First-principles data

potassium lutetium bromide K3LuBr6 (R3, no. 146) / r2SCAN+rVV10 / ρ_calc: 3.55 g/cc / signed distance to the hull of all other phases (positive above): 32 meV/atom / cohesive energy: 3.64 eV per atom
CuAs2Cl (P2_1/m, no. 11) / DFT-r2SCAN / ρ_calc: 4.56 g/cc / signed distance to the hull of all other phases (positive above): 6 meV/atom / cohesive energy: 3.06 eV per atom